Calculated properties

Task: estimate the DFT-r2SCAN result for the Si–Ti complex (Si_Hf–Ti_Hf) in ferroelectric orthorhombic HfO2 (remark: Si_Hf–Ti_Hf(-4) may not be converged).
Answer: transition level above valence band (-3/-4) 4.79 eV

Q: What does r2SCAN+rVV10 with HSE06 band edges give for an Al dopant on a Mg site in tetragonal ordered KMgAs0.5P0.5 (P4mm)?
A: The transition level above valence band (+1/0) is 2.24 eV and the transition level below conduction band (+1/0) is 0.03 eV.